DFT results

crystal	case	functional	Ge-O distance (bond to the leaving group) [Å]
second intermediate species formed when an aqueous OH⁻ ion breaks the germanium–oxygen bond of the GeO model compound Ge(OH)-OGeOH	3 further explicit waters, etchant at 1 mol/L, associative path; at this point: adduct	B3LYP-D4/C-PCM	2.082